| Formula | System | Functional | Remark | Result |
|---|---|---|---|---|
| amorphous ternary oxide containing indium and gallium in a mole ratio of 3 to 1 | In atom (bonded to 6 O at 2.09 to 2.55 Å), defect-free quenched configuration #1 | r2SCAN | such values missed their lab check, which had only other elements; a learned potential made the glass | ¹¹⁵In quadrupolar coupling constant C_Q 329 MHz; electric-field-gradient (EFG) asymmetry η 0.70 |
| amorphous phase of InGaZnO4 (270 K/ps quench) | In atom (bonded to 5 O at 2.09 to 2.24 Å), defect-free quenched configuration #3 | r2SCAN | such values missed their lab check, which had only other elements; a learned potential made the glass | ¹¹⁵In quadrupolar coupling constant C_Q 295 MHz; electric-field-gradient (EFG) asymmetry η 0.80 |
| amorphous ternary oxide containing indium and zinc in a mole ratio of 1 to 2 | In atom (bonded to 5 O at 2.06 to 2.30 Å), defect-free quenched configuration #2 | HSE06 on r2SCAN geometries | such values missed their lab check, which had only other elements; a learned potential made the glass | ¹¹⁵In quadrupolar coupling constant C_Q -172 MHz |
| amorphous ternary oxide containing indium and gallium in a mole ratio of 1 to 1 | In atom (bonded to 5 O; 2.94 Å from the defect) at interstitial H (charge -1; as a hydroxyl; nearest metals Ga at 2.4 Å, Ga at 2.4 Å, Ga at 2.6 Å, In at 2.9 Å and In at 3.1 Å) | r2SCAN | such values missed their lab check, which had only other elements; a learned potential made the glass; it may ionize in a larger cell; metals trap two of the electrons, and in HSE06 such forms are almost never as stable as charge +1; includes a lasting rearrangement of the glass | ¹¹⁵In quadrupolar coupling constant C_Q -348 MHz; electric-field-gradient (EFG) asymmetry η 0.61 |